According to r2SCAN+rVV10 on rescaled PBEsol geometries, the [0-11] step (for a miscut toward (100)) on the (211) surface of W (Im-3m) (not reconstructed, height of one monolayer) (remark: this method missed its lab check; not converged with the slab's thickness or the k-mesh; run without spin, though a magnetic state lies lower; depends on the convention for the terraces' area, here their perpendicular projection) has a ratio of step energies (this one's per length to that of the step along [-111]) of 2.12.